Computed values

formula	symmetry	method	remark	incompressibility [GPa]
Mg4VO5	I4/m	DFT (PBEsol)	not the ground state	166
Ru11Rh3	P3m1	HSE06 hybrid DFT	-	348
Fe2CoPt2Ni	P4mm	DFT (PBEsol)	-	230
La7BiSb2N2	I4/mmm	DFT (PBEsol)	-	68
CaY2Pd	P4/mmm	DFT (PBEsol)	-	44
YInGa2Al2N6	C2	SevenNet-l3i5+D3(BJ) (machine-learned potential)	-	161
ordered Ti4Sn0.5Ge0.5N2O	Imm2	DFT (PBEsol)	-	200
ordered Pd3Al0.5In0.5	Fm-3m	r2SCAN meta-GGA	-	171
In3GaAl3N7	Cm	PET-MAD-S 1.6 (machine-learned potential)	-	174
Rb4PtAs2	R-3m	DFT (PBEsol)	-	15
BaGeAs	P-6m2	MACE-MPA-0 (machine-learned potential)	-	44
Y4SeS2	R-3m	DFT (PBEsol)	-	78